First-principles data

When the CN adlayer on the Si-terminated NbSi2(10-12) surface (in-plane cell area 1.53 nm²) is calculated with rev-vdW-DF2 (remark: not checked against measurements; the surface itself rearranges; lies above a mixture of thinner and denser layers in rev-vdW-DF2), the average formation energy ΔE_form per adsorbed species at 11.1 adsorbates/nm², with gaseous CH4, NH3 and H2 as references is 2.46 eV.